DFT results

Zr$_6$Ru$_7$Ga$_{16}$ (space group Fm-3m) / r2SCAN / average vacancy-set energy: 0.41 eV
imiterite (Ag$_2$HgS$_2$) (space group P2$_1$/c) / HSE06 / computed direct band gap: 1.44 eV
orthorhombic CaGe$_2$O$_5$ / r2SCAN / G: 92 GPa / Young's modulus: 234 GPa
Nd$_2$ZnPtO$_6$ (space group P2$_1$/c) / HSE06 with spin-orbit coupling where it matters, over all directions (remark: without spin-orbit coupling) / electron band mass: 1.20 m_0
half-Heusler LaPtBi / r²SCAN+rVV10 / G: 37 GPa / Young's modulus: 97 GPa
Hf15ReO32 (space group P1) / r2SCAN / V/N: 11 Å3/atom
ScTaGe (space group P4/nmm) / r2SCAN / formation enthalpy: -0.7 eV per atom
ordered Mg$_{0.4}$Hg$_{0.2}$Zn$_{0.4}$Se (space group I-4m2) / HSE06 / computed direct band gap: 1.92 eV / computed band-gap energy (incl. SOC): 1.81 eV
Hg$_3$Cd$_8$FeTe$_{12}$ (space group P1) / r²SCAN+rVV10 / G: 14 GPa / Young's modulus: 37 GPa
antiperovskite Y$_3$SnC, (310) surface / r2SCAN / work function Φ: 2.9 eV
stannite Ag$_2$ZnSnS$_4$ / the study of doping limits (r²SCAN, against HSE06's band edges) / upper limit of the Fermi level under n-type doping, measured down from the CBM: 0.22 eV / p-type doping limit relative to the valence band maximum: 0.06 eV / higher of the two doping limits, each measured into the gap from its band edge: 0.22 eV
Mg8Hg3ReS12 (space group P1) / r2SCAN / calculated density: 4.04 g/cm3 / energy above the lowest-energy combination of other phases: 207 meV atom⁻¹ / E$_{coh}$: 3.45 eV per atom
ordered Sc$_{0.5}$In$_{0.5}$N (space group Pmc2$_1$) / HSE06 / computed energy band gap: 2.8 eV
Y$_2$SiTe (space group R-3m), (10-14) surface / r²SCAN+rVV10 / work function Φ: 4.0 eV
ordered Ba$_{0.5}$Sr$_{0.5}$Nb$_2$N$_4$ (space group P-31m) / r²SCAN (on a learned potential's structures, which DFT didn't relax again where its forces were small, with any size correction from that potential's own relaxations) / diffusion barrier of interstitial copper along the most favourable path: 0.78 eV
BaZnAsF (space group P4/nmm) / r2SCAN / calculated density: 5.75 g/cm3 / energy above the lowest-energy combination of other phases: -25 meV atom⁻¹ / E$_{coh}$: 3.92 eV per atom